{"formula": "Zr2Ir2In", "sg": "P4/mbm, no. 127", "xc": "r²SCAN", "EFG tensor eigenvalue Vzz for Ir [×10²¹ V/m²]": 12.5, "electric field gradient asymmetry η at the iridium nucleus": 0.72}